Calculated properties

r²SCAN gives Rb2LiVCl6 in R-3m a largest atomic moment of 1.73 μB and a magnetisation of 0.00 T. r2SCAN+U gives cubic perovskite strontium manganese trioxide a largest atomic moment of 2.51 μB, a magnetisation of 0.00 T and a lead of parallel spins over the best other order of -75 meV per magnetic atom. In experiments on it, the ordered moment is 2.6 μB (cubic, for Mn, 77 K).